Simulation summary

Within DFT-PBE, Bi2VAsO8 in I-4 (+1.6% biaxial strain in the (110) plane, other dimensions held) (remark: doubtful) is found to have a CBM effective mass of 2.40 m₀.

PbZrO2Se in P4/mmm, #123 (P = 7.5 GPa) was studied in DFT-PBEsol, where its CBM effective mass equals 0.12 m₀.

Within DFT-PBEsol, InGa4AlN6 in P3m1, #156 (under uniaxial strain of -1% in the [0001] direction) is found to have a CBM effective mass of 0.17 m₀.

Within DFT-PBE, Y3Si6N11 in P4bm, #100 (P = 3 GPa) (remark: doubtful) is found to have a CBM effective mass of 2.05 m₀.

Within vdW-DF, Ga2ScBN4 in Pm, #6 (in the unit cell of Ga2AlBN4) is found to have a CBM effective mass of 0.35 m₀.

Within DFT-PBEsol, HfZrO4 in P-4m2, #115 (under uniaxial strain of +2% in the [001] direction) is found to have a CBM effective mass of 0.88 m₀.

Na4LiBr5 in I4/mmm, #139 was studied in DFT-PBEsol, where its CBM effective mass equals 0.32 m₀.

Within PBE+D3(BJ), GaAl3O6 in R3, #146 is found to have a CBM effective mass of 0.38 m₀.